DFT results

According to r2SCAN+rVV10, Ba₆Sb₂P [P2₁/c] has a formation energy per atom of -1.06 eV/atom.